* zinc-blende SiGe in F-43m, interstitial C, an ordered alloy, charge +1, C2v symmetry: HSE06 at r2SCAN's lattice mean bond length d_C–Si from the defect C to its 2 nearest Si atoms (64-atom host supercell, 1×1×1 k-mesh) 1.840 Å
* alpha-quartz SiO2, C–Ge complex (C(O)–Ge(Si)), q = -2, point group C1: PBEsol at r2SCAN's lattice average distance between the defect C atom and 2 neighboring Si atoms 1.774 Å